Y3C2Br (space group P-3m1), -1.5% biaxial strain in the (0001) plane by PBEsol => cell volume per atom 18.5 Å3/atom